Simulation summary

Within r²SCAN, substitutional In on the Ga site at the Ga core of a Lomer dislocation in cubic GaP (F-43m) (Burgers vector 1/2⟨110⟩, line along ⟨110⟩, glide plane (001), core structure: 5/7 ring, one defect per 15.4 Å of line) (remark: the crystal between the cell's cores is strongly sheared) is found to have a nearest-neighbor distance of In in bulk, q = 0 of 2.50 angstrom, a Löwdin atomic charge on In in the bulk (q = 0) of 0.32 e and a V_rel in bulk (charge state 0) of 10.0 Å3.